First-principles data

At the r²SCAN level, Mg₃ZnIn in C2/m, No. 12 shows a formation energy of -0.07 eV per atom.
At the GGA-PBEsol level, the (100) surface of SrMnPdAs2 in I-4m2 (8.3 Å film) shows a WF of 4.00 eV.